Computed values

Formula  Case  Method  Remark  Result
β-Si₃N₄(0001) surface with 6.0 NH₂ groups and 6.0 NH groups per nm²  etch step (*N)2(*NH)SiBr + HF(g) + H2O(g) → (*N)2(*NH)SiF + HBr(g) + H2O(g) (HF replacing Br, with H2O as the proton's relay), 1.50 nm² cell  r2SCAN+rVV10  a proton is already shared or passed in the adsorbed state  zero-point vibrational energy (ZPVE) correction to the coadsorption energy of the two unreacted molecules 0.17 eV
α-cristobalite SiO₂(101) with 4.9 Q3 silanols per nm²  etch step (*NH)3SiF + HF(g) + NH3(g) → (*NH)2SiF2 + *NH2 + NH3(g) (HF breaking the Si-N back bond, with NH3 as the proton's relay; NH in place of three of the site's O neighbours), 1.63 nm² cell  r2SCAN+rVV10  a proton is already shared or passed in the adsorbed state  zero-point contribution to E_coads of both molecules before reaction 0.22 eV